DFT results

## SrTiTeO₆ in No. 149, electrons in the conduction band
r2SCAN with spin–orbit coupling results
Seebeck coefficient at 300 K and a carrier concentration of 1e+18 cm⁻³: -507 μV/K
Seebeck coefficient at 300 K and a carrier concentration of 1e+19 cm⁻³: -312 μV/K
Seebeck coefficient at 300 K and a carrier concentration of 1e+20 cm⁻³: -139 μV/K
Seebeck coefficient at 300 K and a carrier concentration of 1e+21 cm⁻³: -39 μV/K

## marcasite-type RuP₂, electrons in the conduction band
HSE06 with spin–orbit coupling results
Seebeck coefficient at 300 K and a carrier concentration of 1e+18 cm⁻³: -504 μV/K
Seebeck coefficient at 300 K and a carrier concentration of 1e+19 cm⁻³: -308 μV/K
Seebeck coefficient at 300 K and a carrier concentration of 1e+20 cm⁻³: -133 μV/K
Seebeck coefficient at 300 K and a carrier concentration of 1e+21 cm⁻³: -34 μV/K

## BaAuSeF in No. 67, holes
r2SCAN with spin–orbit coupling results
Seebeck coefficient at 300 K and a carrier concentration of 1e+18 cm⁻³: 468 μV/K
Seebeck coefficient at 300 K and a carrier concentration of 1e+19 cm⁻³: 271 μV/K
Seebeck coefficient at 300 K and a carrier concentration of 1e+20 cm⁻³: 85 μV/K
Seebeck coefficient at 300 K and a carrier concentration of 1e+21 cm⁻³: 43 μV/K

## Ag₂TiF₆ in No. 162, electrons in the conduction band
r2SCAN with spin–orbit coupling results
remark: The electrons are so heavy that they may hop rather than move in bands, which the calculation assumes
Seebeck coefficient at 300 K and a carrier concentration of 1e+18 cm⁻³: -835 μV/K
Seebeck coefficient at 300 K and a carrier concentration of 1e+19 cm⁻³: -637 μV/K
Seebeck coefficient at 300 K and a carrier concentration of 1e+20 cm⁻³: -438 μV/K
Seebeck coefficient at 300 K and a carrier concentration of 1e+21 cm⁻³: -241 μV/K